r2SCAN+rVV10 gives Cs$_2$Cu$_2$TiSe$_4$ [P4$_2$/mcm, tetragonal] a net spin moment of 0.0 μB/atom.